Simulation summary

[r2SCAN] Sr5CaTe6 (space group C2/m): r2SCAN gap without the coupling = 2.09 eV